First-principles data

According to r2SCAN+rVV10, Tl2CrBr4 in Cmce has an E_f of -0.95 eV per atom.
According to r2SCAN+U, NaVCl3 in R-3 has a calculated direct band gap of 3.23 eV.
At the HSE06 level, ordered Cd0.5Zn0.5O in P3m1 shows a calculated E_g of 1.51 eV.
At the HSE06 under pressure (with r2SCAN+rVV10's cells and pressures) level, Rb2AgSbCl6 in Fm-3m shows a dE_g/d(ln V) (HSE06) of 2.69 eV and a derivative of the minimum direct HSE06 bandgap with respect to ln V of 0.80 eV.
According to r2SCAN, V3B4C in P63/mmc has a total magnetic moment per atom of 0.00 Bohr magnetons per atom.
According to r2SCAN, CaCoN in P4/nmm has an average volume per atom of 14.5 Å³ per atom.
According to r2SCAN, K2Ca2Fe4O9 in P4/mmm has a mass density of 4.04 g/cm³, an E_compound − E_competing phases of 91 meV per atom and an E_coh per atom of 4.98 eV per atom.
According to r2SCAN, CaHf4O9 in I-4 has a mass density of 9.01 g/cm³ and an E_coh per atom of 7.48 eV per atom.
At the BEEF-vdW level, MnAsO2(OH) in Cc shows a total magnetic moment per atom of 0.00 Bohr magnetons per atom.
At the PBE level, Heusler Co2MnGa in Fm-3m shows a mass density of 8.63 g/cm³, an E_compound − E_competing phases of -78 meV per atom, an E_coh per atom of 4.36 eV per atom and a density of states at the Fermi energy of 0.52 per eV per atom.
At the HSE06 level, PdICl in P21/c shows a calculated direct band gap of 1.70 eV.
At the PBE level, CrSbTe in P213 shows a largest local moment of 2.96 μB, a net magnetization of 0.47 T and a magnetic energy difference ΔE = E_other − E_FM (lowest-energy other order) of 57 meV per magnetic atom.